TiVO4 (Cmmm), neutral V-on-Ti antisite, 24-atom cell, from the pure elements by DFT-LDA (remark: doubtful: it includes the strain energy of another functional's geometry) => formation enthalpy 2.00 eV
Ge₂SiN₄ (#9), neutral H interstitial defect, 28-atom cell, chemical potentials of the pure elements by GGA-PBE (remark: doubtful: it includes the strain energy of another functional's geometry) => formation enthalpy 2.16 eV